{"formula": "isolated slab with 8 metal-atom layers built from bulk ferroelectric Pca21 Hf0.5Zr0.5O2 in the (101) orientation", "case": "polar axis c, Hf and Zr in alternate planes, with 2 × (F⁻ added on the positive face and O replaced by F on the negative face) per 37 Å² cell", "xc": "HSE06 on r²SCAN+rVV10 geometries", "remark": "not checked against measurements; it may have no barrier to the lower form; only metastable", "vacuum level step across the film (positive-polarization side minus negative-polarization side) [eV]": -1.21, "ionisation energy change ΔIE from the bare film (bulk band-edge reference, two-face average) [eV]": 0.03}
{"formula": "isolated slab with 5 metal-atom layers built from bulk ferroelectric Pca21 HfO2 in the (111) orientation", "case": "polar axis c, at -1.5% biaxial strain, with 1 × (OH⁻ added on the positive face and H⁺ added on the negative face) per 44 Å² cell", "xc": "r²SCAN+rVV10", "remark": "not checked against measurements; sensitive to the arrangement of H", "vacuum level step across the film (positive-polarization side minus negative-polarization side) [eV]": 0.31, "ionisation energy change ΔIE from the bare film (bulk band-edge reference, two-face average) [eV]": -0.69}
{"formula": "isolated slab with 5 metal-atom layers built from bulk ferroelectric Pca21 ZrO2 in the (111) orientation", "case": "polar axis c, with 2 × (OH⁻ added on the positive face and H⁺ added on the negative face) per 46 Å² cell", "xc": "PBEsol on r²SCAN+rVV10 geometries", "remark": "not checked against measurements; sensitive to the arrangement of H", "vacuum level step across the film (positive-polarization side minus negative-polarization side) [eV]": 0.02}